Simulation summary

CdZn4S3Te2 (Imm2), (010) surface, 6.1 Å film by HSE => calculated band gap Eg 1.70 eV
orthorhombic bismuth trifluoride (1 0 0) surface, thickness t = 13.0 Å by GGA-PBEsol => calculated band gap Eg 4.27 eV